First-principles data

crystal  space group  system  theory  E_surf [J/m²]
Cu2B2Te3S(101) slab  C2  -  r2SCAN  0.32
CaAlO(BO3)  Ccc2  (010) surface  r2SCAN  0.44
Ti5Te4  I4/m  (310) surface  r2SCAN  0.41
KBaP(10-11) slab  P-62m  -  r2SCAN  0.38
Co5Al4Si(105) slab  P4/mmm  -  r2SCAN  2.16
Ag2BeSiSe4(110) slab  I-4  -  r2SCAN  0.53
MgP2(100) slab  Pna2_1  -  r2SCAN  0.55
ordered InAs0.5P0.5(111) slab  P-4m2  -  r2SCAN+rVV10  0.95
TlSeS(11-1) slab  C2  -  r2SCAN+rVV10  0.32
Hf3Se(131) slab  Cmcm  -  r2SCAN  1.55
PrRhIn  P-62m  (10-10) surface  r2SCAN  1.19
Sr3(BO3)P(11-24) slab  P6_3/mmc  -  r2SCAN  0.90
Fe7Ni3(11-2) slab  C2/m  -  r2SCAN  2.30
Ti2TaGe2(201) slab  P4/mbm  -  r2SCAN  2.02
Ga2SiTe  I-42d  (102) surface  r2SCAN+rVV10  0.85
HoPt5Si  P4/mmm  (112) surface  r2SCAN  1.78
NbRhSb(111) slab  F-43m  -  r2SCAN  1.10
LaMg2Ni9(10-11) slab  R-3m  -  r2SCAN  1.76
Ti3NbAl2  P-3m1  (02-21) surface  r2SCAN  2.33
HfMnGe(20-21) slab  P-62m  -  r2SCAN  1.91
V3Si2O8  P21/c  (10-1) surface  r2SCAN  1.07
Mg2OsH4(110) slab  Cmcm  -  r2SCAN+rVV10  0.78
Zr2ReIn(001) slab  P4/mmm  -  r2SCAN  1.34
Y4Ni2Zn3  P2/m  (001) surface, no spin  r2SCAN  1.15